We ran r2SCAN on TiV3W4 (Pmmm) and found that its Ti-3d N(EF) per eV per Ti atom is 1.15, its V-3d N(EF) per eV per V atom is 0.86 and its W-5d N(EF) per eV per W atom is 0.83.

We ran r2SCAN on Pd7Zr (I4/mmm) and found that its Zr-4d N(EF) per eV per Zr atom is 0.24 and its Pd-4d N(EF) per eV per Pd atom is 0.67.

When Sr2Ga3Al5 (Ibam) is calculated with r2SCAN, the Sr-4d N(EF) per eV per Sr atom is 0.17, the Ga-4s N(EF) per eV per Ga atom is 0.042, the Ga-4p N(EF) per eV per Ga atom is 0.16 and the Al-3p N(EF) per eV per Al atom is 0.15.

When GePtSr (P-6m2) is calculated with r2SCAN, the Sr-4d N(EF) per eV per Sr atom is 0.40, the Pt-5d N(EF) per eV per Pt atom is 0.48, the Ge-4s N(EF) per eV per Ge atom is 0.042 and the Ge-4p N(EF) per eV per Ge atom is 1.06.